crystal  system  method  remark  adsorbate-induced VL shift vs. the surface before adsorption [eV]
aminated m-HfO2(001) with 3.8 bridging NH2/nm² and 3.8 bridging OH/nm²  intact adsorbed BCl3, surface coverage 0.95 nm⁻²  r2SCAN on r2SCAN+rVV10 geometries  the surface is metastable, as it has a lower form  1.16